Simulation summary

Compound	Symmetry	System	Method	Remark	Result
beta-gallium sesquioxide	-	Ta-on-Ga substitution, 6-fold O-coordinated Ga site, mean distance 2.00 Å, total magnetic moment 0 μB for q = +2 and 1 μB for q = +1	DD-r2SCAN	the host also self-traps holes; such barriers missed their lab check, and real ones can be far lower	hole capture barrier from Marcus theory (initial charge state +1) 2.44 eV
nitrogen dangling bond with three Ga neighbours plus an added H atom, near the interface of a HfO₂ on GaN(0001) stack	-	1.3 Å deep in GaN, interface 2, N-face (000-1) GaN/HfO₂	r2SCAN	one site in one model; a lower structure may be missing; not checked against measurements	binding energy (positive if bound) relative to interstitial H 5.1 Å into the GaN, Fermi level at mid-gap of GaN 2.55 eV; binding energy (positive if bound) relative to interstitial H 5.1 Å into the GaN, Fermi level at the CBM of GaN 2.55 eV
B at the Σ9 symmetric tilt GB in bcc W with boundary plane (221) and tilt axis [1-10]	-	solute coverage 1.11 atoms/nm²	r2SCAN	this method missed its lab check	strongest-binding-site segregation energy, relative to the most stable site in bulk W (negative if bound) -3.47 eV
elemental iron	Im-3m, no. 229	bound vacancy–boron pair, ferromagnetic, equilibrium vacancy concentration, B₂H₆ and H₂ at 1 bar each, assuming no compound formation	r2SCAN on rescaled RPBE geometries	not checked against measurements; this functional tends to overestimate metals' moments	log₁₀ ceq (dissolved B atoms per host atom, T = 100 °C) -2.0
osmium	P6₃/mmc, no. 194	Hf dissolved	r2SCAN	this method missed its lab check on differences between solutes	equilibrium activation enthalpy of vacancy-assisted diffusion, with its most stable site as the zero of energy 6.04 eV
lone Ge atom adsorbed on H-covered Si(100)-2×1 (two H per dimer, one on each Si atom)	-	-	transition-state theory on r2SCAN+rVV10	this method missed its lab check on barriers; the prefactor is assumed, and may be tenfold off	jump rate per path along the easiest diffusion direction at 25 °C 1.9e-07 s⁻¹; jump rate per path along the easiest diffusion direction at 100 °C 0.0020 s⁻¹; jump rate per path along the easiest diffusion direction at 250 °C 81 s⁻¹; jump rate per path along the easiest diffusion direction at 400 °C 32000 s⁻¹
monoclinic hafnium(IV) oxide	P2₁/c, no. 14	defect pair of a N-on-O substitution and a Ta-on-Hf substitution, 3-coordinate O site, mean O–Hf bond length 2.08 Å, spin-only moments 1 μB (charge +3) and 0 μB (charge +2), charge +2 in a higher-lying local minimum	r2SCAN	one charge is never the lowest (negative U); the pair isn't bound at some charges; the host also self-traps holes; such energies were too low in their lab check	vertical photoionisation energy for hole release from charge state +3 2.22 eV
reaction Co(Me-amd)2* → Co(Me-amd)* + Me-amd* on Si-terminated CoSi2(111) precovered with 5.4 CH3 per nm²	-	1.49 nm² cell, Me-amd: N,N'-dimethylacetamidinate	optB88-vdW//rev-vdW-DF2	the same calculation in rev-vdW-DF2 missed its lab check on clean surfaces' barriers; the barrier may be far too high, as the path may not begin at the reactant's lowest pose; the surface itself rearranges; the barrier may be far too high, as the top wasn't joined to the reactant; no saddle, as the path falls straight to the products	maximum energy along the proposed reaction path, relative to the gas-phase reactant -2.70 eV
amorphous In-Zn oxide (In:Zn = 1:1)	-	In atom (neighbours O at 2.07, 2.08, 2.12, 2.14 and 2.18 Å; nearest metal Zn at 3.00 Å; 4.43 Å from the defect) at an O vacancy holding one H (charge 0; as H on metal; the missing O was bonded to 2 In and 1 Zn; nearest metals Zn at 1.9 Å, In at 2.1 Å, In at 2.9 Å, In at 3.2 Å and In at 3.4 Å)	LAK on r2SCAN geometries	a learned potential made the glass; it may ionize in a larger cell; this form is never the stable one in HSE06	integrated s spin density within the atom's PAW sphere 0.004 electrons; on-site p spin magnetisation within the PAW radius 0.003 electrons; d spin density integrated over the atom's PAW sphere 0.001 electrons
amorphous GaZnO_x (Ga/Zn = 2/1)	-	O atom (bonded to 2 Ga and 1 Zn at 1.87 to 1.96 Å), non-defective cell, melt-quench realization 4	r2SCAN with semicore states	such values missed their lab check; a learned potential made the glass	¹⁷O QCC (C_Q) 5.17 MHz
Rh(CH₂CHCH₂)(CO)₂ + GeH₄ → RhH(CO)₂ + GeH₃CH₂CHCH₂ (gas-phase ligand exchange)	-	-	CCSD(T)//ωB97X-D3(BJ)	not checked against measurements; its basis overbinds saddles with such heavy atoms, so the barrier is probably too low	TS enthalpy at 298 K relative to separated reactants (singlet pathway, step 2 of 2) 58.5 kJ/mol
Zr(CH3CH(CH2)CH3)F3 adsorbed on Al-terminated D023-ZrAl3(110)	-	-	optB88-vdW//rev-vdW-DF2	the same calculation in rev-vdW-DF2 missed its lab check	formation energy referenced to solid Zr and gas-phase CH₄, HF and H₂ -4.82 eV
clean Pt(111) surface	-	C atom (bonded to 3 H and C; C-C 1.49 Å) of intact adsorbed acetylacetone (enol), θ = 0.94 nm⁻²	RPBE ΔSCF on r2SCAN+rVV10 geometries	its lab check passed, but had no case like this	EB(C 1s) (EF = 0, calibrated to one experimental line) 284.54 eV
otherwise hydrogen-terminated Si(001)-2×1 surface	-	reaction GeCl3* + H* → GeCl2* + HCl(g) (elimination from an adsorbed fragment; the group's Cl leaves with the other site's H) at neighbouring atoms of two dimers in one row (Ge-GeCl3 and Ge-H), lateral cell size 2.36 nm²	r2SCAN+rVV10	its k-points omit Γ, so the gap may be too wide; the path's product lies well above the lowest	highest occupied level of the slab relative to the vacuum level after the reaction and removal of any gaseous product -5.43 eV; energy of the slab's lowest unoccupied state relative to the vacuum level after reaction and removal of any gas-phase product -4.81 eV
atomic Cl adsorbed on Ru/Si-terminated CsCl-type RuSi(110) precovered with 6.2 P per nm²	-	0.97 nm² cell	r2SCAN+rVV10//rev-vdW-DF2	the same calculation in rev-vdW-DF2 missed its lab check on clean surfaces; the surface itself rearranges	surface binding energy of the adsorbate, Eb (negative if bound) -2.87 eV; shift in adsorption energy vs. the clean surface (positive if weaker) 0.19 eV
monoclinic zirconium(IV) oxide	P2₁/c, no. 14	defect pair of a N-on-O substitution and an Y-on-Zr substitution, charge +1, spin 1/2, on the O site with 3 Zr at a mean 2.09 Å, about C1 symmetry, nucleus: N with 1 O at 1.38 Å, 2 Zr at 2.17 to 2.28 Å and 1 Y at 3.02 Å, part of the defect and with the most spin	r2SCAN on HSE06 geometries	in a test radical the isotropic part was over 25% off the all-electron value	a_iso(¹⁴N) 56.5 MHz; ¹⁴N anisotropic hyperfine constant b (A∥ = a + 2b) 40.0 MHz
cubic (B1) Zn₀.₆₇Mg₀.₃₃O with 8.33% Li on the cation sublattice and 4.17% compensating vacancies on the O sublattice	-	zero stress, one Zn₂₈Mg₁₆Li₄O₄₆ special quasirandom structure (SQS)	r2SCAN	the same calculation in r2SCAN+rVV10 missed its lab check	energy difference from the wurtzite phase, E − E_wurtzite 10.5 meV per formula unit
reaction Al(C2H5)(hfac)* → Al(hfac)* + C2H5* on Al/Cu-terminated η2-CuAl(001) (axes b < c < a)	-	hfac: hexafluoroacetylacetonate	rev-vdW-DF2	-	Al-C separation at the saddle point for the dissociating bond 2.26 Å; rigid-slab imaginary frequency at the first-order saddle point, given as a positive number 181 cm^-1; transition-state net Bader charge of the adsorbate -1.36 e; zero-point vibrational energy correction to the forward reaction barrier -0.06 eV
C54 TiSi2(001) / 7 atomic planes of N-terminated rock-salt TaN(111) / C54 TiSi2(001) junction	-	bottom/middle/top, coincidence cell of 3:7:3 surface cells, strained by ≤ 0.4%, close-packed rows at 18° (middle vs bottom) and 18° (top vs middle), c > b > a	LAK + Landauer transport	the same calculation in r2SCAN missed its lab check on sharp joins of pure metals; an idealized interface; a layer is distorted or partly rebuilt	AR 7.23 fΩ m²; average reflection probability R 79.7 %; ballistic Landauer conductance per unit area 0.1103 ×10¹⁵ S/m²
the aqueous cleavage of the Si-C bond of Si(OSiH3)2(OH)-CH3 (a cluster model of a low-k organosilicate) by HF with H3O⁺	-	3 further explicit waters, etchant at 1 mol/L, its parts already together, associative path	ωB97M-V/SMD//B3LYP-D4	this method missed its lab check	electronic energy of the pre-reaction complex with respect to the separated reactants -40.0 kJ/mol; E_elec rel. to isolated reactants (TS1, Si-F formation, 3 × H transfer) 1.7 kJ/mol; electronic energy of the adduct intermediate relative to the separated reactants -42.4 kJ/mol; electronic energy of transition state 2, where the silicon–carbon bond breaks and 2 hydrogen transfers occur, relative to infinitely separated reactants 102.5 kJ/mol; electronic energy of the exit-channel complex relative to the separated-reactant asymptote -149.1 kJ/mol
Al₃O₃N in non-crystalline form	-	reaction Al-O + HCl → Al-Cl + H-O of one molecule with one Al-O bond, mean value for 3 representative bonds	r2SCAN+rVV10	this method missed its lab check on reaction energies; a learned potential made the glass; the search is unsure in glasses with a metal; many such bonds gave no path; at some sites the attacked bond doesn't fully break	energy of reaction from the separated gas molecule and glass, negative when energetically favored 2.52 eV
hafnium zirconate	Pc, no. 7	defect pair of a F-on-O substitution and a La-on-Hf substitution, alloy with ordered site occupancies, energetically preferred defect structure taken separately for each charge	HSE06	the supercell may bias an open shell's anisotropy; its two charges lie on unlike sites or axes; not checked against measurements	thermodynamic transition level ε(0/-1) relative to the valence band maximum at a hydrostatic volumetric strain of -1.5% 5.335 eV; thermodynamic transition level ε(0/-1) relative to the valence band maximum at a hydrostatic volumetric strain of +1.5% 5.233 eV; (0/-1) charge transition level above the VBM at +2% biaxial strain in the (001) plane 5.244 eV; (0/-1) charge transition level above the VBM at -1% strain under uniaxial stress along [100] 5.253 eV
OH* on Cl-precovered Rh(211), 5.6 Cl nm⁻²	-	lateral cell area: 1.07 nm²	rev-vdW-DF2	this method missed its lab check on clean surfaces	ΔE_form (ref. H₂O(g) and H₂(g)) 0.11 eV; shift in adsorption energy vs. the clean surface (positive if weaker) 0.69 eV
Al/W co-substituted Pca2₁ HfO₂ (Al on 6.25% of cation sites, W on 3.12% of cation sites)	-	cell relaxed to zero stress, single Hf₂₉Al₂WO₆₄ SQS, all units switched together through Pbcm, oxygen penetrating the cation planes	r2SCAN+rVV10	-	transition-state volume per cation 31.93 Å³; calculated band gap (at the transition state) 3.0 eV